Computed values

[HSE06] rhombohedral tungsten disulphide: calculated largest spacing between adjacent energy levels near the Fermi level = 1.450 eV, calculated E_LUMO − E_HOMO = 1.450 eV; vs observed: optical gap 2.07 eV (3R)
[PBEsol] ScGaN2 (C2/m): volume = 10.3 Å3/atom
[PBEsol] CdAu2Ca, (110)-oriented film, ~7 Å thick, outermost Ca replaced by Ag (remark: doubtful): mean density of states in a window of roughly ±0.2 eV centred on EF = 0.421 states/eV per atom
[r2SCAN+D3(BJ)] ZrHfGeSiO8 (#82): volume = 10.0 Å3/atom
[PBEsol] NaAuPb (Fmmm) (remark: without LO-TO splitting): ω_max(Γ) = 164 cm-1
[PBEsol] Ta2Nb2C3 (R3m), (11-20) surface, 6.2 Å film: work function = 3.92 eV
[PBEsol] RbSbF6 (rubidium hexafluoroantimonate) (#148), neutral F vacancy (VF), 24-atom supercell: total spin magnetic moment of the cell = 1 μB, largest local spin magnetic moment μ_spin = 0.272 μB
[PBE] ordered KBa1.5Ca1.5 (#160): mean density of states in a window of roughly ±0.4 eV centred on EF = 1.467 states/eV per atom
[HSE06] As2Si3O9 (#176), free-standing 2D crystal, 1L: electron affinity χ = 1.06 eV
[optB86b-vdW] NiFe3 (#65), (010) slab, film thickness 7.8 Å: calculated electronic band gap = 0.00 eV
[LDA] rock-salt SnTe (Fm-3m), (110) surface, 11.3 Å film (remark: doubtful: it includes the strain energy of another functional's geometry): surface formation energy = 0.47 J/m^2
[PBE] ordered CdS0.5Se0.5 (#166), (11-20) slab, film thickness 4.0 Å: ionisation energy = 5.37 eV